DFT (r2SCAN) gives an In atom (neighbours O at 2.01, 2.06, 2.13 and 2.13 Å; nearest metal In at 3.17 Å; 2.3 Å from the defect) at an O vacancy (charge +1; the missing O was bonded to 2 In and 1 Zn; nearest metals Zn at 1.9 Å, In at 2.3 Å, In at 2.5 Å, Ga at 3.1 Å and Ga at 3.8 Å) in low-density amorphous InGaZnO4 (5.24 g/cm³) (remark: a learned potential made the glass; this form is never the stable one in HSE06) a s-orbital spin population in the atom's PAW sphere of 0.012 electrons, an α minus β p-electron population in the atom's PAW sphere of 0.006 electrons and an atomic d spin population ρ_d within the PAW radius of 0.005 electrons.